DFT results

According to HSE, a nearest-neighbor V(C)–Sc(Si) pair in 4H-SiC in No. 186 (remark: shallow levels aren't counted) has a highest stable q of 1 e and a minimum stable defect charge q of -2 e. At the HSE level, a nearest-neighbor O(i)–O(i) pair in HfZrO4 in No. 7 (ordered alloy) (remark: the host may rearrange around O_i–O_i(+4); O_i–O_i(+4) may not be converged; shallow levels aren't counted) shows a highest stable q of 4 e. At the HSE level, a N(O) center in ZnO (remark: the host may rearrange around N_O(+3); shallow levels aren't counted) shows a highest stable q of 3 e. At the HSE level, a nearest-neighbor Si(Ga)–O(As) pair in GaAs (remark: shallow levels aren't counted) shows a highest stable q of 2 e. At the HSE level, a nearest-neighbor Sr(Hf)–Sc(Hf) pair in o-HfO2 in No. 29 (remark: the host may rearrange around Sc_Hf–Sr_Hf(+2); shallow levels aren't counted) shows a highest stable q of 2 e. At the HSE level, a nearest-neighbor F(i)–Y(Ca) pair in fluorite CaF2 (remark: shallow levels aren't counted) shows a highest stable q of 1 e. At the HSE level, a nearest-neighbor H(i)–V(As) pair in AlAs (remark: shallow levels aren't counted) shows a highest stable q of 2 e and a minimum stable defect charge q of -2 e. At the HSE level, a nearest-neighbor Zr(Al)–O(N) pair in AlN (remark: shallow levels aren't counted) shows a highest stable q of 2 e and a minimum stable defect charge q of -2 e. At the HSE level, a nearest-neighbor H(i)–Zn(Ga) pair in GaP (remark: shallow levels aren't counted) shows a highest stable q of 0 e and a minimum stable defect charge q of -2 e. According to HSE, a nearest-neighbor Hf(Si)–Ga(Si) pair in low quartz (SiO2) (remark: Ga_Si–Hf_Si(+1) has rearranged away from the named sites; the host may rearrange around Ga_Si–Hf_Si(+1); shallow levels aren't counted) has a highest stable q of 1 e. At the HSE level, a nearest-neighbor Zr(Sc)–F(O) pair in C-type Sc2O3 (remark: shallow levels aren't counted) shows a highest stable q of 2 e and a minimum stable defect charge q of -2 e. According to HSE, a Ca(Al) center in alpha-Al2O3 (remark: shallow levels aren't counted) has a highest stable q of 2 e and a minimum stable defect charge q of -1 e. According to HSE, F on O's site next to N on O's site in InGaZnO4 in P2/m (an ordered alloy) (remark: F_O–N_O(+4) may not be converged; shallow levels aren't counted) has a highest stable q of 4 e. At the HSE level, Cl on O's site next to interstitial O in monoclinic ZrO2 in P21/c (remark: Cl_O–O_i(+5) has rearranged away from the named sites; the host may rearrange around Cl_O–O_i(+5); Cl_O–O_i(+5) may not be converged; shallow levels aren't counted) shows a highest stable q of 5 e. At the HSE level, a nearest-neighbor C(B)–Be(B) pair in h-BN (remark: shallow levels aren't counted) shows a highest stable q of 0 e and a minimum stable defect charge q of -1 e. According to HSE, a nearest-neighbor Li(Ga)–Li(Ga) pair in GaN (remark: the host may rearrange around Li_Ga–Li_Ga(0); shallow levels aren't counted) has a highest stable q of 0 e. At the HSE level, a nearest-neighbor V(O)–N(O) pair in alpha-SnO in No. 129 (remark: shallow levels aren't counted) shows a highest stable q of 1 e and a minimum stable defect charge q of -1 e. At the HSE level, a nearest-neighbor V(O)–Ca(Ga) pair in monoclinic Ga2O3 (remark: shallow levels aren't counted) shows a highest stable q of 3 e and a minimum stable defect charge q of -1 e. According to HSE, a C(S) center in 2H-MoS2 in No. 194 (remark: shallow levels aren't counted) has a highest stable q of 0 e and a minimum stable defect charge q of -2 e. At the HSE level, a nearest-neighbor C(i)–P(Si) pair in Si (remark: shallow levels aren't counted) shows a highest stable q of 1 e and a minimum stable defect charge q of -1 e. At the HSE level, a nearest-neighbor N(O)–F(O) pair in C-type Y2O3 (remark: F_O–N_O(+5) may not be converged; shallow levels aren't counted) shows a highest stable q of 5 e. According to HSE, a nearest-neighbor Zn(In)–Al(In) pair in bixbyite In2O3 in No. 206 (remark: the host may rearrange around Al_In–Zn_In(+1); shallow levels aren't counted) has a highest stable q of 1 e. According to HSE, a nearest-neighbor H(i)–Y(Hf) pair in HfSiO4 in No. 141 (remark: shallow levels aren't counted) has a highest stable q of 1 e and a minimum stable defect charge q of -2 e. According to HSE, a nearest-neighbor V(Ge)–Sb(Ge) pair in Ge (remark: shallow levels aren't counted) has a highest stable q of 0 e and a minimum stable defect charge q of -3 e.